SOGGA11 gives HfGe2 (C2/c) a DOS near E_F (about ±0.4 eV) of 0.287 states/eV per atom.
r2SCAN+SOC gives vanadium-site Ta (13-fold site) in tetragonal Pd2V3 (I4/mmm) (substituted fraction x = 1/15) (remark: doubtful: it includes the strain energy of another functional's geometry) an energy of substitution of -0.03 eV.
DFT-PBEsol gives a hexagonal TaLiO2(11-20) slab (P63/mmc) (film thickness 5.8 Å) a work function φ of 3.13 eV.
DFT-PBEsol predicts that orthorhombic Al7Ti8Ge (Imma) (widely separated impurity pair) has a DOS near E_F (about ±0.4 eV) of 0.826 states/eV per atom and a defect pairing energy (negative when pairing is favourable) of 0.050 eV.
DFT-HSE06 predicts that an orthorhombic CsO2Cl(100) slab (Cmcm) (film thickness 9.7 Å) has a calculated smallest valence-to-conduction band gap at the same k-point of 4.237 eV.
DFT-PBEsol gives a cubic FeRuZrSc(110) slab (F-43m) (film thickness 11.1 Å) a mean nearest-neighbour distance of 2.667 angstrom, a height difference between the highest and lowest nuclei in the film of 9.107 angstrom and a minimum interatomic distance of 2.622 angstrom.
HSEsol predicts that the neutral Se vacancy (next to 3 Mn) in monoclinic MnCuSrSe3 (P21/m) (24-atom supercell) has a net spin magnetic moment per cell of 18 μB and a maximum local spin moment of 4.434 μB.
DFT-r2SCAN gives a neutral Ta vacancy (site 1 of 2) in Ta4Nb2C3 (P31m) (27-atom cell) a mean outward relaxation of the nearest neighbours around the defect of 0.072 angstrom and a displacement d_max of the most displaced host atom of 0.072 angstrom.